Simulation summary

| compound | symmetry | system | theory | result |
|---|---|---|---|---|
| Au2Cu3 | R-3m | - | PBEsol | resistivity times mean free path, ρλ (in the basal plane) 10.21 10⁻¹⁶ Ω m²; resistivity times mean free path, ρλ (along c) 10.72 10⁻¹⁶ Ω m²; Poisson's ratio (Hill average) 0.366; longitudinal speed of sound in a polycrystal 3.985 km/s; transverse speed of sound in a polycrystal 1.831 km/s; elastic Debye temperature 251.4 K |
| HfCuAl | P4/nmm | - | PBEsol | resistivity times mean free path, ρλ (in the basal plane) 10.67 10⁻¹⁶ Ω m²; resistivity times mean free path, ρλ (along c) 17.93 10⁻¹⁶ Ω m²; Poisson's ratio (Hill average) 0.344; longitudinal speed of sound in a polycrystal 4.425 km/s; transverse speed of sound in a polycrystal 2.155 km/s; elastic Debye temperature 284.2 K |
| scandium zirconium zinc nitride (Sc₂ZrZnN) | P4/mmm | - | PBEsol | resistivity times mean free path, ρλ (in the basal plane) 25.28 10⁻¹⁶ Ω m²; resistivity times mean free path, ρλ (along c) 14.62 10⁻¹⁶ Ω m²; Poisson's ratio (Hill average) 0.205; longitudinal speed of sound in a polycrystal 6.968 km/s; transverse speed of sound in a polycrystal 4.246 km/s; elastic Debye temperature 547.7 K |
| Ti₂Re intermetallic | P3̄m1 | - | PBEsol | resistivity times mean free path, ρλ (in the basal plane) 13.70 10⁻¹⁶ Ω m²; resistivity times mean free path, ρλ (along c) 5.944 10⁻¹⁶ Ω m² |
| TiNb₄ intermetallic | R3̄m | - | PBEsol | resistivity times mean free path, ρλ (in the basal plane) 5.874 10⁻¹⁶ Ω m²; resistivity times mean free path, ρλ (along c) 6.629 10⁻¹⁶ Ω m²; Poisson's ratio (Hill average) 0.398; longitudinal speed of sound in a polycrystal 5.172 km/s; transverse speed of sound in a polycrystal 2.130 km/s; elastic Debye temperature 277.4 K |
| zirconium gallium nitride (Zr₂GaN) | R3̄m | on the lattice of Ti2GaN | r²SCAN | resistivity times mean free path, ρλ (in the basal plane) 13.76 10⁻¹⁶ Ω m²; resistivity times mean free path, ρλ (along c) 15.07 10⁻¹⁶ Ω m² |
| MgScTa intermetallic | I4mm | - | r²SCAN | resistivity times mean free path, ρλ (in the basal plane) 18.05 10⁻¹⁶ Ω m²; resistivity times mean free path, ρλ (along c) 73.90 10⁻¹⁶ Ω m² |
| IrRu | I41/amd | - | PBEsol | resistivity times mean free path, ρλ (in the basal plane) 4.004 10⁻¹⁶ Ω m²; resistivity times mean free path, ρλ (along c) 4.250 10⁻¹⁶ Ω m² |
| MgMo₂Rh₃ intermetallic | P4/mmm | - | PBEsol | resistivity times mean free path, ρλ (in the basal plane) 7.129 10⁻¹⁶ Ω m²; resistivity times mean free path, ρλ (along c) 9.405 10⁻¹⁶ Ω m²; Poisson's ratio (Hill average) 0.271; longitudinal speed of sound in a polycrystal 5.968 km/s; transverse speed of sound in a polycrystal 3.347 km/s; elastic Debye temperature 455.4 K |
| aluminum vanadium germanide (AlVGe) | P4/nmm | - | PBEsol | resistivity times mean free path, ρλ (in the basal plane) 12.88 10⁻¹⁶ Ω m²; resistivity times mean free path, ρλ (along c) 30.97 10⁻¹⁶ Ω m²; Poisson's ratio (Hill average) 0.321; longitudinal speed of sound in a polycrystal 6.057 km/s; transverse speed of sound in a polycrystal 3.113 km/s; elastic Debye temperature 419.3 K |
| CaScSe2 | P4/mmm | on the lattice of CaYSe2 | PBEsol | resistivity times mean free path, ρλ (in the basal plane) 17.62 10⁻¹⁶ Ω m²; resistivity times mean free path, ρλ (along c) 19.12 10⁻¹⁶ Ω m² |
| calcium ruthenium iridium arsenide (CaRuIrAs₂) | I4̄m2 | - | PBEsol | resistivity times mean free path, ρλ (in the basal plane) 21.42 10⁻¹⁶ Ω m²; resistivity times mean free path, ρλ (along c) 11.80 10⁻¹⁶ Ω m²; Poisson's ratio (Hill average) 0.295; longitudinal speed of sound in a polycrystal 3.634 km/s; transverse speed of sound in a polycrystal 1.960 km/s; elastic Debye temperature 248.5 K |
| Mo | Im-3m | +1.6% biaxial strain in the (111) plane, other dimensions held | OFR2 | resistivity times mean free path, ρλ (in the basal plane) 6.282 10⁻¹⁶ Ω m²; resistivity times mean free path, ρλ (along c) 6.348 10⁻¹⁶ Ω m²; energy relative to the unstrained cell 14.27 meV/atom; mean in-plane stress, positive in tension 9.297 GPa |
| lithium copper hydride (LiCuH) | P4/mmm | - | optB88-vdW | resistivity times mean free path, ρλ (in the basal plane) 8.386 10⁻¹⁶ Ω m²; resistivity times mean free path, ρλ (along c) 11.62 10⁻¹⁶ Ω m² |
| copper | Fm3̄m | -1% uniaxial strain along [001] | r²SCAN | resistivity times mean free path, ρλ (in the basal plane) 6.540 10⁻¹⁶ Ω m²; resistivity times mean free path, ρλ (along c) 6.570 10⁻¹⁶ Ω m²; energy relative to the unstrained cell 0.089 meV/atom; uniaxial stress, positive in tension -0.446 GPa |
| MoPt3 | I4/mmm | - | r²SCAN | resistivity times mean free path, ρλ (in the basal plane) 7.528 10⁻¹⁶ Ω m²; resistivity times mean free path, ρλ (along c) 14.64 10⁻¹⁶ Ω m² |
| Sc₃ZnGa₂ intermetallic | P4/mmm | - | PBEsol | resistivity times mean free path, ρλ (in the basal plane) 16.04 10⁻¹⁶ Ω m²; resistivity times mean free path, ρλ (along c) 31.73 10⁻¹⁶ Ω m²; Poisson's ratio (Hill average) 0.270; longitudinal speed of sound in a polycrystal 5.312 km/s; transverse speed of sound in a polycrystal 2.982 km/s; elastic Debye temperature 376.6 K |
| W₄Rh intermetallic | I4/m | - | PBEsol | resistivity times mean free path, ρλ (in the basal plane) 8.635 10⁻¹⁶ Ω m²; resistivity times mean free path, ρλ (along c) 7.591 10⁻¹⁶ Ω m²; Poisson's ratio (Hill average) 0.351; longitudinal speed of sound in a polycrystal 4.958 km/s; transverse speed of sound in a polycrystal 2.377 km/s; elastic Debye temperature 319.9 K |
| hafnium titanium niobium nitride (Hf₂TiNbN) | P4/mmm | - | r²SCAN | resistivity times mean free path, ρλ (in the basal plane) 11.84 10⁻¹⁶ Ω m²; resistivity times mean free path, ρλ (along c) 13.02 10⁻¹⁶ Ω m²; Poisson's ratio (Hill average) 0.269; longitudinal speed of sound in a polycrystal 5.382 km/s; transverse speed of sound in a polycrystal 3.024 km/s; elastic Debye temperature 393.5 K |
| ordered Ba₀.₅Sr₀.₅ | P3̄m1 | - | PBEsol | resistivity times mean free path, ρλ (in the basal plane) 30.82 10⁻¹⁶ Ω m²; resistivity times mean free path, ρλ (along c) 28.31 10⁻¹⁶ Ω m² |
| Ba₂SrAg intermetallic | P4mm | on the lattice of Ba2SrZn | r²SCAN | resistivity times mean free path, ρλ (in the basal plane) 26.66 10⁻¹⁶ Ω m²; resistivity times mean free path, ρλ (along c) 25.36 10⁻¹⁶ Ω m² |
| LaRh2NiB | P4/mmm | on the lattice of ScRh2NiB | r²SCAN | resistivity times mean free path, ρλ (in the basal plane) 28.11 10⁻¹⁶ Ω m²; resistivity times mean free path, ρλ (along c) 49.61 10⁻¹⁶ Ω m² |
| InZr3 | I4/mmm | - | r²SCAN | resistivity times mean free path, ρλ (in the basal plane) 11.03 10⁻¹⁶ Ω m²; resistivity times mean free path, ρλ (along c) 32.39 10⁻¹⁶ Ω m² |
| lutetium platinum boride (LuPt₃B) | P4mm | - | PBEsol | resistivity times mean free path, ρλ (in the basal plane) 22.45 10⁻¹⁶ Ω m²; resistivity times mean free path, ρλ (along c) 18.78 10⁻¹⁶ Ω m²; Poisson's ratio (Hill average) 0.376; longitudinal speed of sound in a polycrystal 4.119 km/s; transverse speed of sound in a polycrystal 1.839 km/s; elastic Debye temperature 249.2 K |